Zn2Mg2SeTe3 (R3m, rhombohedral) / DFT-PBEsol / theoretical band gap: 1.47 eV
BiSb3Te4Br4 (Cm, monoclinic) / HSE06+D3(BJ) / m_h* (harmonic average over directions): 0.758 m0 / shear modulus (VRH average): 10.50 GPa / E_Hill: 27.36 GPa / largest normal-mode wavenumber at the simulation cell's Brillouin-zone center: 191.5 cm⁻¹ / SbTeBr–BiTeBr mixing energy (P21/m endmembers as reference): -0.633 meV/atom / polycrystalline Poisson's ratio ν (Hill average): 0.302